DFT results

At the r2SCAN+D3(BJ) level, a free-standing 2D crystal of SbAsTe3 (Pnma) (2L) shows an electron affinity (EA) of 4.11 eV.
At the DFT (r2SCAN) level, BaAu2SnSe4 (barium gold tin selenide) (I222) shows a hole conductivity effective mass (directional harmonic mean) of 0.560 m₀.
According to DFT (r2SCAN), the (010) surface of WAs2 (Cmc21) (11.7 Å film) has an electron work function of 4.90 eV.
At the MACE-MPA-0 (machine-learned potential) level, Ba substituting for La (Ba_La) (next to 1 Bi, 3 Sb and 2 Te) in La6BiSb3Te2 (P-1) (1-in-18 replacement) shows a substitution energy E_sub of 0.43 eV.
According to HSE03, a (110) slab of Zr3TiMo2N6 (zirconium titanium molybdenum nitride) (C2/m) (film 8.9 angstroms in thickness) has an electron work function of 2.48 eV.
According to hybrid DFT (HSE06), Zr substituting for Ti in Nb3TiC2Ge2 (P3m1) (1 in 4) has a N(E) within ~0.4 eV of EF of 0.361 states/eV per atom.
At the BEEF-vdW level, neutral P on the Sb site (P_Sb) (site 1 of 3) in Ga6PAs2Sb3 (Cm) (36-atom supercell, elemental reference states) (remark: doubtful: it includes the strain energy of another functional's geometry) shows an energy of formation of -0.75 eV.
At the r2SCAN+D3(BJ) level, neutral Ba on the La site (Ba_La) in BaLaAgS3 (barium lanthanum silver sulfide) (C2/m) (36-atom supercell, elemental reference states) shows an energy of formation of 2.27 eV.
According to r2SCAN+D3(BJ), SnSiS2Se2 (P1) has an electron effective mass m* of 0.30 m₀.
At the SCAN level, W substituting for Zr (W_Zr) in Zr3O (zirconium oxide) (R-3c) (W doping level: 16.7%) shows a N(E) within ~0.4 eV of EF of 0.649 states/eV per atom.
At the DFT (LDA) level, Pd substituting for Y in AlB2-type YB2 (P6/mmm) (1 in 18) shows a N(E) within ~0.4 eV of EF of 0.335 states/eV per atom.
According to hybrid DFT (HSE06), Sb substituting for Se (Sb_Se) (next to 1 Si and 1 Sn) in SnGe2SiSe8 (P2) (1-in-16 replacement) has a substitution energy E_sub of 1.63 eV.
According to DFT (r2SCAN), CuNiV2O7 (Cc) has a shear modulus (VRH average) of 32.90 GPa, an E_VRH of 88.36 GPa, a max. atomic spin moment ms of 1.645 Bohr magnetons, a Poisson's ratio (Voigt–Reuss–Hill average) of 0.343, a longitudinal sound velocity vl (polycrystalline) of 5.969 km s⁻¹ and a vt (polycrystal) of 2.920 km s⁻¹.
At the SG4 level, In5GaAl4P6Sb4 (Cm) shows an atomic volume of 26.0 Å3/atom.
According to DFT (r2SCAN), CaMn2NAs (Cmcm) has a max. atomic spin moment ms of 3.309 Bohr magnetons.
At the vdW-DF2 level, Ge substituting for As in Sc8CAs3S3 (R-3m) (1 in 6) (remark: doubtful: it includes the strain energy of another functional's geometry) shows a substitution energy E_sub of 1.11 eV.